Calculated properties

Crystal  Space group  Method  Remark  Formation energy [eV/atom]
CaCd2Zn2S5  R3m  r²SCAN  -  -1.1
ScHfMo4  F-43m  PET-OMat-S (machine-learned potential)  -  -0.1
YScCdAg  F4̄3m, no. 216  GGA-PBEsol  -  -0.3
Hf₃W₂  R3̄m, no. 166  PET-OMAD-S (machine-learned potential)  -  0.1
RbK₂Cu₃Cl₆  C2/m, no. 12  r²SCAN  -  -1.4
Ga₃Al₂Bi₃Sb₂  C2, no. 5  PET-OMat-S (machine-learned potential)  -  0.0
YAgGe2S4  P2/m  GGA-PBEsol  -  -0.8
RhIrNi₂Al₄  Pmm2, no. 25  GGA-PBEsol  -  -0.8
ZnVO₃  Cmcm, no. 63  r²SCAN  -  -2.2
In₂HfN₂  R3̄m, no. 166  r²SCAN+D3(BJ)  doubtful  -0.7
SrGe₂Br₆  C2/m, no. 12  rVV10  -  -1.4
LaPt₄Pd  P6̄m2, no. 187  HSE  doubtful: it includes the strain energy of another functional's geometry  -0.8